With vdW-DF-cx, we obtain for the (010) surface of FeNiB2 in P21/m (9.1 Å film) a work function φ of 5.4 eV.
With DFT (r2SCAN), we obtain for RuNiAl2 (110) in P4/mmm (d_slab = 12.6 Å) a work function φ of 4.8 eV.
With DFT (PBE), we obtain for a (111) film of ScIr3 (about 9 Å thick, with La for the outermost Sc) a work function φ of 2.7 eV.
Calculations on L12 Ag3In (111) (d_slab = 9.8 Å) with PW91 yield a work function φ of 4.4 eV.